compound	symmetry	system	theory	result
CoNiGeSi	Pmc2_1	on the lattice of PdNiGeSi	r2SCAN	mean distance to the nearest neighbour 2.357 Å; mean distance from the Co site to its 10 nearest neighbours 2.603 Å
Ti6O	P-31m	+2% biaxial strain in the (11-20) plane, other dimensions held	r2SCAN	mean distance to the nearest neighbour 2.108 Å; shortest distance from Ti to its first shell of neighbours 2.095 Å; longest distance from Ti to its first shell of neighbours 2.119 Å
LiHSe	P-1	on the lattice of InHSe	r²SCAN+D3(BJ)	mean distance to the nearest neighbour 1.798 Å; mean distance from the Li site to its 4 nearest neighbours 2.408 Å
Sc6Sn2C	Fm-3m	on the lattice of Sc6Sn2O	r2SCAN	mean distance to the nearest neighbour 2.424 Å; mean distance from the C site to its 6 nearest neighbours 2.211 Å
LaAsS2	P1	on the lattice of ScAsS2	PBEsol	mean distance to the nearest neighbour 2.518 Å; mean distance from the La site to its 6 nearest neighbours 2.857 Å
Ag2CdGeS4	I-42m	on the lattice of Ag2CdSnS4	r2SCAN	mean distance to the nearest neighbour 2.396 Å; mean distance from the Ge site to its 4 nearest neighbours 2.265 Å
wurtzite CdS	P63mc	+4.5% biaxial strain in the (0001) plane, other dimensions held	r2SCAN	mean distance to the nearest neighbour 2.610 Å; shortest distance from Cd to its first shell of neighbours 2.610 Å; longest distance from Cd to its first shell of neighbours 2.632 Å
RbHI2	C2/c	on the lattice of CsHI2	r²SCAN+rVV10	mean distance to the nearest neighbour 2.275 Å; mean distance from the Rb site to its 2 nearest neighbours 3.332 Å
NbFeP	F-43m	on the lattice of NbFeAs	r2SCAN	mean distance to the nearest neighbour 2.452 Å; mean distance from the P site to its 4 nearest neighbours 2.452 Å
InAlP2	P-4m2	+1.5% biaxial strain in the (110) plane, other dimensions held	r2SCAN	mean distance to the nearest neighbour 2.449 Å; shortest distance from Al to its first shell of neighbours 2.412 Å; longest distance from Al to its first shell of neighbours 2.412 Å
MgTi2Pd3	P4/mmm	on the lattice of MgSc2Pd3	PBEsol	mean distance to the nearest neighbour 2.743 Å; mean distance from the Ti site to its 14 nearest neighbours 2.943 Å
Ag2GeS3	Cc	+1% biaxial strain in the (010) plane, other dimensions held	HSE06	mean distance to the nearest neighbour 2.320 Å; shortest distance from Ge to its first shell of neighbours 2.176 Å; longest distance from Ge to its first shell of neighbours 2.348 Å